First-principles data

Task: estimate the r2SCAN result for Sr2AgIn4Al3 (space group P-4m2).
Answer: average interband ε₂ between 800 and 2500 nm 27

Task: estimate the r2SCAN result for Ag8Ga2Al (space group C2/m, no. 12).
Answer: worst-axis ρ_0λ 11.7 ×10⁻¹⁶ Ω m²

Task: estimate the r2SCAN result for Mg3Ag7In2 (space group I4/mmm, no. 139).
Answer: elastic tensor component C11 144 GPa, elastic tensor component C12 24.9 GPa, elastic tensor component C13 76.5 GPa, elastic tensor component C33 93.7 GPa, elastic tensor component C44 52.5 GPa and elastic tensor component C66 3.1 GPa

Task: estimate the r2SCAN result for NiIr3 (space group I4/mmm, no. 139).
Answer: nearest-neighbour Ni–Ir distance 2.65 Å and distance between nearest iridium atoms 2.66 Å

Q: What does r2SCAN give for CrPd4Pt (space group Pmmm)?
A: The volume is 15 Å^3/atom.

Q: What does r2SCAN+rVV10 give for Rb2MnZr3S8 (space group R3m, no. 160)?
A: The electron DOS mass m_de is 2.4 m_0, the 300 K effective density of conduction-band states N_C is 9.3e+19 cm^-3, the splitting between the lowest CB and the next like-spin CB is 0.01 eV, the hole effective mass m_h* is 2.4 m_0, the density of states effective mass of holes is 4.9 m_0 and the effective density of states in the valence band at 300 K is 2.8e+20 cm^-3.

Q: What does r2SCAN+rVV10 give for PtTe2S6 (space group C2/m)?
A: The elastic tensor component C11 is 24.6 GPa, the elastic tensor component C12 is 9.6 GPa, the elastic tensor component C13 is 8.4 GPa, the elastic tensor component C22 is 129 GPa, the elastic tensor component C23 is 31.9 GPa and the elastic tensor component C33 is 53.2 GPa.

Task: estimate the r2SCAN result for CaAgZn (space group Pnma, no. 62).
Answer: imaginary part of the interband dielectric function at 0.5 eV 66, imaginary part of the interband dielectric function at 0.75 eV 44, imaginary part of the interband dielectric function at 1 eV 22, imaginary part of the interband dielectric function at 1.25 eV 18, imaginary part of the interband dielectric function at 1.5 eV 21 and imaginary part of the interband dielectric function at 2 eV 15

Q: What does r2SCAN give for Y3TaO7 (space group P1, no. 1)?
A: The binding energy per atom relative to free atoms (SOC included) is 7.21 eV atom⁻¹.

Task: estimate the r2SCAN+rVV10 result for Sr4AsBr5 (space group C2/m, no. 12).
Answer: E_form -2.2 eV atom⁻¹

Task: estimate the r2SCAN result for Ba3Mg9Ag2 (space group Immm, no. 71).
Answer: mean atoms-in-molecules (AIM) charge on Ba 1.05 e, mean atoms-in-molecules (AIM) charge on Mg 0.27 e and mean atoms-in-molecules (AIM) charge on Ag -2.80 e

Q: What does r2SCAN give for BaPtAuIn (space group R3m)?
A: The N(E_F) with SOC is 0.49 per eV per atom.